Simulation summary

rev-vdW-DF2 run on W diffusion along the coincidence interface of Ru(0001) with two sheets of graphene, matched at 13:16 surface cells, rotated by 13.9°, graphene strained by -1% and -1% (remark: the same calculation in r2SCAN missed its lab check; an idealized interface) finished: activation enthalpy of diffusion in the [2-1-10] direction, including any defect formation enthalpy = 3.66 eV, activation enthalpy of diffusion in the [01-10] direction, including any defect formation enthalpy = 3.66 eV, minimum activation energy over directions, referenced to bulk diffusion = -1.61 eV, activation energy of the triple product sδD_gb minus that of bulk diffusion (easiest direction) = -1.97 eV
DFT (PBEsol) run on Cu diffusion along the Σ13 (510)[001] symmetric tilt grain boundary in fcc Al (remark: the same calculation in r2SCAN missed its lab check) finished: activation enthalpy of diffusion in the [001] direction, including any defect formation enthalpy = 0.42 eV
RPBE run on grain boundary diffusion of Cl along the Σ5 (210)[001] symmetric tilt grain boundary in fcc Ir (remark: the same calculation in r2SCAN missed its lab check) finished: activation enthalpy of diffusion in the [001] direction, including any defect formation enthalpy = 2.02 eV, activation enthalpy of diffusion in the [1-20] direction, including any defect formation enthalpy = 2.46 eV, minimum activation energy over directions, referenced to bulk diffusion = -0.96 eV, activation energy of the triple product sδD_gb minus that of bulk diffusion (easiest direction) = -2.96 eV
HSE06 hybrid DFT run on Si self-diffusion along the Σ9 (114)[1-10] symmetric tilt grain boundary in diamond-cubic Si, charge 0 (remark: not checked against measurements) finished: activation enthalpy of diffusion in the [1-10] direction, including any defect formation enthalpy = 2.83 eV, activation enthalpy of diffusion in the [22-1] direction, including any defect formation enthalpy = 3.49 eV
r2SCAN meta-GGA run on lateral F transport along the coincidence interface of the (111) face of Cu with the Si-terminated (111) face of 3C-SiC, matched at 13:9 surface cells, rotated by 13.9°, SiC strained by -1.4% and -1.4% (remark: this method missed its lab check; an idealized interface) finished: activation enthalpy of diffusion in the [-101] direction, including any defect formation enthalpy = 2.65 eV, activation enthalpy of diffusion in the [1-21] direction, including any defect formation enthalpy = 2.65 eV, minimum activation energy over directions, referenced to bulk diffusion = 1.55 eV, activation energy of the triple product sδD_gb minus that of bulk diffusion (easiest direction) = -0.85 eV
RPBE run on F diffusion along the coincidence interface of Ir(111) with O-terminated α-quartz SiO2(0001), matched at 13:4 surface cells, rotated by 13.9°, SiO2 strained by -0.4% and -0.4% (remark: the same calculation in r2SCAN missed its lab check; an idealized interface; metastable, as the host can rebuild around the defect; some host atoms leave their sites in the lowest form; the defect probably lies lower away from the interface) finished: activation enthalpy of diffusion in the [-101] direction, including any defect formation enthalpy = 1.35 eV, activation enthalpy of diffusion in the [1-21] direction, including any defect formation enthalpy = 1.35 eV, minimum activation energy over directions, referenced to bulk diffusion = -1.45 eV, activation energy of the triple product sδD_gb minus that of bulk diffusion (easiest direction) = -5.41 eV
DFT (PBEsol) run on Th diffusion along the coincidence interface of Ir(111) with N-terminated wurtzite AlN(000-1), matched at 4:3 surface cells, rotated by 30°, AlN strained by 1% and 1% (remark: the same calculation in r2SCAN missed its lab check; an idealized interface; may depend on the cell's width) finished: activation enthalpy of diffusion in the [-101] direction, including any defect formation enthalpy = 2.74 eV, activation enthalpy of diffusion in the [1-21] direction, including any defect formation enthalpy = 2.74 eV, minimum activation energy over directions, referenced to bulk diffusion = -0.64 eV, activation energy of the triple product sδD_gb minus that of bulk diffusion (easiest direction) = -4.99 eV
rev-vdW-DF2 run on O diffusion along the coherent interface of Cu(111) with two sheets of h-BN, matched at 1:1 surface cells, rotated by 0°, BN strained by 0.7% and 0.7% (remark: the same calculation in r2SCAN missed its lab check; an idealized interface) finished: activation enthalpy of diffusion in the [-101] direction, including any defect formation enthalpy = 0.60 eV, activation enthalpy of diffusion in the [1-21] direction, including any defect formation enthalpy = 0.60 eV, minimum activation energy over directions, referenced to bulk diffusion = 0.09 eV, activation energy of the triple product sδD_gb minus that of bulk diffusion (easiest direction) = -1.75 eV